{"compound": "trimolybdenum silicide", "space_group": "Pm-3n, #223", "system": "V_Mo–S complex, vacancy creation plus S insertion beside 6 Mo and 3 Si, H₂S dissociating to supply S and give off H₂, removed Mo at the pure element's chemical potential", "method": "PBEsol on rescaled r²SCAN geometries", "remark": "not checked against measurements", "solution energy E_sol excluding zero-point energy [eV]": 1.94, "ZPE-corrected solution energy (ZPE from r2SCAN) [eV]": 1.85}
{"compound": "a-Sc₂O₃", "system": "one He atom, most stable site in a single supercell, center 2.08 Å from the nearest unperturbed host atom, shortest guest–host distance d(He–O) = 2.51 Å", "method": "PBE0-D3(BJ) on r²SCAN+rVV10 geometries", "remark": "not checked against measurements; a learned potential made the glass; bonds of the glass change", "E(host + dissolved gas) − E(host) − E(free gas) [eV]": 0.30}
{"compound": "a-GeO₂", "system": "one triplet O2 molecule, deepest energy well in a single cell, centered 2.76 Å from the closest atom of the undisturbed matrix, with a closest O–O contact of 2.87 Å", "method": "r²SCAN on r²SCAN+rVV10 geometries", "remark": "not checked against measurements; a learned potential made the glass; the search can miss sites where the gas takes an electron or reacts", "E(host + dissolved gas) − E(host) − E(free gas) [eV]": -0.06}
{"compound": "TiTaN2", "space_group": "I41/amd", "system": "Mg on Ti's site, an ordered alloy", "method": "r2SCAN", "remark": "not checked against measurements", "Mg impurity formation energy, referenced to bulk Mg and bulk Ti [eV]": 0.62}